compound	space group	case	theory	remark	result
zirconium diboride	P6/mmm	Nb_i center	RPBE on r²SCAN geometries	not checked against measurements; may not be converged with the cell's size; it pushes an atom of B off its site	E_sol(Nb) vs. bulk Nb 12.79 eV
CuInP2S6-type monolayer of AgBiP2Se6 in its polar form	-	the polar form is taken with its dipole pointing up, in an applied vertical field D/ε0, positive upward, atoms held fixed, steps are vacuum above minus below, without the applied field's own drop	r²SCAN+rVV10	not checked against measurements	electrostatic potential step Δφ at -2 V/nm -1036.3 mV; electrostatic potential step Δφ at -1 V/nm -478.9 mV; electrostatic potential step Δφ at -0.4 V/nm -144.6 mV; electrostatic potential step Δφ at 0 V/nm 78.4 mV; electrostatic potential step Δφ at 0.4 V/nm 301.2 mV; electrostatic potential step Δφ at 1 V/nm 635.5 mV
reaction Ti(CH3)* → Ti* + CH3* on Si/Ti-terminated C54-TiSi2(131) (axes a < b < c)	-	-	harmonic transition-state theory on rev-vdW-DF2	this method missed its lab check on barriers	log₁₀ of the forward rate constant kf (s⁻¹) at 200 °C 3.9; log₁₀ of the forward rate constant kf (s⁻¹) at 300 °C 5.4; log₁₀ of the forward rate constant kf (s⁻¹) at 400 °C 6.4; log10 of the reverse rate constant in s⁻¹ at 300 °C, per site at unit coverages 9.9
ring-opening step cyclo[CCCHCHCH]* → CHCHCHCC* on Hf/N-terminated HfN(100)	-	-	r²SCAN+rVV10//rev-vdW-DF2	not checked against measurements	surface reaction energy ΔE, each adsorbate in its own cell 0.53 eV
HZO	Pc	N_O–Al_Hf pair, polar orthorhombic phase, Hf and Zr in alternate (001) planes, charge +1, spin 1/2, on the O site with 2 Hf and 1 Zr at a mean 2.11 Å, about C1 symmetry, nucleus: Hf with 7 O at 2.08 to 2.29 Å, 3.13 Å from the atom with the most spin	PBEsol on HSE06 geometries	the isotropic part lacks core polarization	isotropic hyperfine coupling constant of ¹⁷⁷Hf 27.2 MHz; ¹⁷⁷Hf anisotropic hyperfine parameter b (A∥ = a + 2b) 2.69 MHz
silver	Fm-3m	vacancy-mediated migration of Cd, on the Ag sublattice, in a pair with one Ag vacancy	r²SCAN	-	Bader charge on Cd in the most stable configuration 0.33 e; Cd magnetic moment in the lowest-energy configuration 0 μ_B; ΔV_rel (ground state) -3.1 Å³; d_min(Cd-Ag) in the lowest-energy configuration 2.87 Å
magnesium oxide	-	H_i–Ti_Mg pair, charge 0, spin 1/2, about Cs symmetry, nucleus: H with 1 Ti at 1.62 Å and 3 Mg at 1.84 to 1.88 Å, part of the defect, 1.62 Å from the atom with the most spin	HSE	-	smallest-magnitude principal value of the ¹H hyperfine tensor -29.6 MHz; intermediate-magnitude principal value of the ¹H hyperfine tensor -70.9 MHz; strongest principal component of the ¹H hyperfine interaction -77.3 MHz
7-cation-layer free-standing (0001) slab of hexagonal wurtzite AlN (P63mc)	-	2×2 supercell, 3 × (OH⁻ on the +P face, H⁺ on the −P face), 1 In_Al per 33 Å² cell in the outermost −P cation layer	one-shot HSE06 on r²SCAN+rVV10 orbitals and geometries	not checked against measurements	solution energy (taking up wurtzite InN and giving off wurtzite AlN) 0.681 eV per In
sinoite (disilicon dinitride oxide)	-	Cr_Si center, charge +1, spin 1/2, about C1 symmetry, nucleus: Si with 1 O at 1.61 Å and 3 N at 1.71 to 1.77 Å, 3.02 Å from the atom with the most spin	DD-PBE0 on HSE06 geometries	-	Voronoi spin population of the atom 0.007 electrons
Ta-doped Zn2SnO4 (P4122), 25% Ta_Sn, 3.1×10²¹ cm⁻³	-	periodic neutral impurities, r2SCAN lattice of the undoped host, spin-orbit coupling neglected	LAK on r²SCAN geometries	not checked against measurements	change in VBM energy due to doping, with the host atom cores as reference -0.124 eV; fraction of spectral weight preserved at the valence band edge 95 %; tantalum character of the valence band edge 0.4 %; ΔE_CBM (doped minus undoped, host cores aligned) 0.162 eV; Bloch character retained by the conduction band edge 94 %; projection of the CBM state onto Ta 1.9 %
Pd_6 cluster on the clean wurtzite ZnO(10-10) surface	-	most stable configuration found, no reaction with the surface	r²SCAN+rVV10	this method missed its lab check; this method wrongly makes the bulk metal magnetic	E_form per atom (vs. bulk metal) 1.28 eV
clean Rh(111) surface	-	adsorbed product of the step SiMe3(NMe2) → SiMe3* + NMe2*, adsorbed at a surface density of 1.01 × 10¹⁴ per cm²	r²SCAN on r²SCAN+rVV10 geometries	the product may have lower forms	work function (WF) of the surface with the adsorbed species 4.17 eV
Zn2SnO4 (P4122) with W on 3.12% of the Zn sites (7.7×10²⁰ cm⁻³)	-	periodic array of neutral dopants, site beside 6 O, at the undoped r2SCAN lattice, site symmetry 2, no spin-orbit coupling	TASK on r²SCAN geometries	not checked against measurements	electron–dopant scattering potential (rms matrix element × cell volume) for states 0.63 Å⁻¹ apart and 1.11 eV from the band edge 26 eV Å³
bixbyite yttrium oxide	-	Si_Y–Si_Y pair, charge +2, on the Y site with 6 O at 2.25 to 2.33 Å, atom: O with 1 Si at 1.66 Å and 2 Y at 2.30 to 2.32 Å, 1.7 Å from the defect	PBEsol ΔSCF on r²SCAN geometries	such values missed their lab check	O 1s core-level binding energy shift from the defect-free crystal 1.10 eV
a-Al2O3/a-InGaZn4O7 stack	-	O atom (bonded to 2 Al at 1.77 to 1.79 Å and 1 In at 2.09 Å; bonded to the added In; 0.1 Å into the amorphous Al2O3 from the interface) at In on Al's site (charge 0; 0.9 Å into the amorphous Al2O3 from the interface) in a stack	PBEsol ΔSCF on HSE06 geometries	atoms' shifts narrowly missed their lab check; one small model of the interface	O 1s binding energy shift relative to the average inside the defect-free amorphous Al2O3 0.57 eV; initial-state contribution to the O 1s core-level shift relative to the mean line position inside defect-free amorphous Al2O3 0.95 eV; final-state contribution to the O 1s core-level shift relative to the mean line inside defect-free amorphous Al2O3 -0.38 eV
molybdenum mononitride	Pnma	B_i center, most stable site, B taken from α-rhombohedral B	r²SCAN+rVV10 on rescaled r²SCAN geometries	not checked against measurements; the defect's cell may have distorted, which slightly raises its energy	energy of solution ΔE_sol (ZPE not included) 3.49 eV
La-doped antipolar orthorhombic Pbca HfO2 with 12.5% La on the cation sites and 3.12% charge-compensating O vacancies on the O sites	-	Hf28La4O62 SQS supercell, one configuration, matched to the polar phase's (111) plane at -2% biaxial strain, own lowest-energy orientation	r²SCAN+rVV10	-	effective coordination number of La 6.9; mean interatomic distance from La to its bonded neighbors 2.406 Å; effective coordination number of Hf 6.5; mean interatomic distance from Hf to its bonded neighbors 2.117 Å; effective coordination number of O 3.2; mean interatomic distance from O to its bonded neighbors 2.127 Å
amorphous indium zinc oxide with an atomic In:Zn ratio of 1:1	-	O atom (bonded to 2 In and 3 Zn; 3.18 Å from the defect) at an O vacancy with one H 2.2 Å away (charge -1; as H on metal; the missing O was bonded to 2 In and 1 Zn; the metals nearest to the vacant site are In at 1.6 Å, In at 1.8 Å, Zn at 2.3 Å, In at 3.2 Å and In at 3.3 Å)	r²SCAN	not checked against measurements; a learned potential made the glass; the structure isn't a minimum in HSE06; it may ionize in a larger cell; metals trap two of the electrons, and in HSE06 such forms are almost never as stable as charge +1; without the cell's charged background, about 0.2 eV higher per unit of positive charge; with the core hole its sign may differ	initial-state chemical shift of the O 1s binding energy from its mean in the defect-free film 0.07 eV; defect-induced initial-state shift in the O 1s binding energy of the same atom 0.03 eV
dissociation of adsorbed Ni(PF3)4 into adsorbed Ni(PF3)3 and PF3 on the Al/Ni-terminated NiAl(110) surface already bearing 1.8 PF3 per nm²	-	periodic surface cell of 1.64 square nanometres	harmonic transition-state theory on rev-vdW-DF2	this method missed its lab check on clean surfaces' barriers; may be too fast, as any rise to the separated fragments isn't counted	log₁₀ of the forward rate constant kf (s⁻¹) at 200 °C 1.0; log₁₀ of the forward rate constant kf (s⁻¹) at 300 °C 3.3; log₁₀ of the forward rate constant kf (s⁻¹) at 400 °C 4.9; log₁₀ of the reaction probability per gas-surface collision at 300 °C, without blocking by the layer -9.2
Al2SiO5/GaN(0001) interface	-	added F atom (bonded to 1 Ga at 1.84 Å and 1 Al at 2.10 Å with an angle of 149°; 0.7 Å into the amorphous Al2SiO5 from the interface at the Ga face (0001) of GaN) at a Ga dangling bond (backed by three N) with added F (charge 0; 0.2 Å into the GaN from the interface at the Ga face (0001) of GaN) in a stack	HSE06 ΔSCF	atoms' shifts narrowly missed their lab check; one small model of the interface	F 1s core-level energy below the GaN valence band maximum, with one-point calibration to experiment 682.58 eV
amorphous gallium zinc oxide with an atomic Ga:Zn ratio of 5:1	-	O atom (bonded to 2 Ga and 1 Zn; 3.36 Å from the defect) at interstitial H (charge -1; as a hydroxyl; nearest metals Ga at 2.4 Å, Ga at 2.5 Å, Ga at 2.6 Å, Ga at 2.6 Å and Ga at 2.9 Å)	HSE06 on r²SCAN geometries	such values missed their lab check; a learned potential made the glass; metals trap two of the electrons; includes a lasting rearrangement of the glass	C_Q (e²qQ/h) of ¹⁷O 4.97 MHz
breaking of the Al-N bond in a cluster model of AlN, Al(OH)F(H2O)-NHAl(OH)2(H2O), on reaction with H3PO4 in the aqueous phase	-	3 additional explicit water molecules, 1 M etchant, pathway in which the metal first binds the incoming group	ωB97M-V/SMD//B3LYP-D4	this method missed its lab check; rough, as its top isn't a saddle; the metal has fewer neighbors than in many solids, so may react far more easily than its film; the metal may hold too few waters; ωB97M-V's barriers on metals are below measured ones; forms with a further bridge, which can be much lower, were left out	gas-phase electronic contribution to the activation free energy at 25 °C 77.6 kJ mol⁻¹; continuum solvation contribution to the Gibbs energy of activation at 25 °C 12.8 kJ mol⁻¹; ZPE contribution to ΔG‡ at 25 °C -18.1 kJ mol⁻¹; finite-temperature enthalpy correction to the Gibbs free energy barrier (without ZPVE) at 25 °C 2.4 kJ mol⁻¹; entropic barrier −TΔS‡ at 25 °C -6.5 kJ mol⁻¹
purple plague	Fm-3m	zirconium impurity atoms dissolved, chemical potentials bounded by the elemental phases or spontaneous vacancy formation, competing compounds not considered	PBEsol on r²SCAN geometries	the same calculation in r2SCAN missed its lab check	equilibrium activation energy Q for diffusion via Al vacancies in the Au-rich limit, measured from its lowest-energy site 1.90 eV; Q (V_Al mechanism, equilibrium, Al-rich, from the most stable site) 2.58 eV
α-quartz SiO2(10-10) with 7.6 vicinal silanols per nm²	-	etch step (*O)3Si(OH) + H2O(g) → (*O)2Si(OH)2 + *OH (H2O breaking the Si-O back bond), 1.31 nm² cell	r²SCAN+rVV10	-	equilibrium length of the product's new Si-O bond 1.63 Å; equilibrium length of the product's new O-H bond 0.97 Å
reaction CCHCHCHC* → CHCHC* + CHC* on Al-terminated D0₂₃-ZrAl3(110)	-	-	optB88-vdW//rev-vdW-DF2	the same calculation in rev-vdW-DF2 missed its lab check	activation energy (Ea) relative to the adsorbed reactant state 1.24 eV
clean (001) face of HfO2 in the monoclinic phase	-	surface O atom (bonded to H and 2 Hf; 0.1 Å above the adsorbate-free surface's top heavy atom) beside reacted H2O2 (split into HO2 (on Hf) and H (on O)), adsorbed at a surface density of 0.95 × 10¹⁴ per cm²	r²SCAN ΔSCF on r²SCAN+rVV10 geometries	its lab check passed, but had no case like this; the surface is metastable, as it has a lower form; other products may be lower	binding energy Eb of the oxygen 1s level with respect to the vacuum level of the surface without adsorbates (calibrated to one measured line) 537.44 eV; O 1s BE shift from the substrate signal 1.39 eV; initial-state component of the O 1s binding energy shift with respect to the substrate line 0.38 eV; final-state contribution to the O 1s core-level shift relative to the substrate peak 1.01 eV
single Sc atom on freestanding 1T-HfSe2 monolayer with two Se vacancies at nearest sites on opposite faces	-	adatom at its binding site	r²SCAN+rVV10	this method missed its lab check	d⊥ from the sheet mid-plane 2.11 Å
a-Si3N4 with mixed NH2/NH termination (restructured, HF uptake of 1.7 molecules nm⁻²)	-	removal of one surface atom as NH3(g), in-plane supercell area: 1.16 nm2	HSE06//r²SCAN+rVV10	not checked against measurements; a rebuilt layer, which a real surface needn't reach; an upper bound; one patch of a glass that a learned potential made; the starting surface has a lower form	ΔE_removal at the most favorable site found, with any ligands drawn from the surface 1.40 eV
native O atom near the interface of HfO2 on Si(001)	-	0.0 Å into the Si from interface 1, the upper (001) face of Si against HfO2, total charge +1, reaction: H in a bond of the channel → H on the interface's O	r²SCAN	one path at one site in one model; an end point may not be fully relaxed; not checked against measurements	activation barrier in the forward direction 1.73 eV
N-incorporated SiO2 on Si(001)	-	O atom (bonded to 2 Si at 1.64 to 1.65 Å with an angle of 127°; 2.8 Å from the defect's centre; 1.9 Å into the amorphous SiO2 from the interface) at a Si dangling bond (backed by three Si) with added OH (charge 0; 0.1 Å into the Si from the interface) in a stack	PBEsol ΔSCF on HSE06 geometries	atoms' shifts narrowly missed their lab check; one small model of the interface	O 1s binding energy shift relative to the average inside the defect-free amorphous SiO2 0.15 eV; initial-state contribution to the O 1s core-level shift relative to the mean line position inside defect-free amorphous SiO2 0.50 eV; final-state contribution to the O 1s core-level shift relative to the mean line inside defect-free amorphous SiO2 -0.35 eV
gas-phase dissociative ionization e⁻ + SbH2(OSiMe3) → SbH2 + OSiMe3⁺ (rearranged) + 2 e⁻	-	-	r²SCAN-D4//ωB97X-D3(BJ)	not checked against measurements	thermodynamic threshold energy at 0 K 9.34 eV
clean anatase TiO2(101)	-	surface O atom (bonded to 2 Ti, and to Hf of the adsorbate; level with the adsorbate-free surface's top heavy atom; one of 3 alike) beside the adsorbed product of the step Hf(NMe2)3* → Hf(NMe2)2* + NMe2* (earlier: Hf(NMe2)4 dissociates at its bond to NMe2), adsorbed at a surface density of 0.86 × 10¹⁴ per cm²	PBEsol ΔSCF on r²SCAN+rVV10 geometries	its lab check passed, but had no case like this; the product may have lower forms	binding energy Eb of the oxygen 1s level with respect to the vacuum level of the surface without adsorbates (calibrated to one measured line) 535.69 eV; O 1s BE shift from the substrate signal 0.02 eV